We ran HSE12s on tetragonal Pd4AuZn5 (space group P4/mmm) and found that its D(E) averaged from about 0.2 eV below to about 0.2 eV above EF is 0.213 states/eV per atom.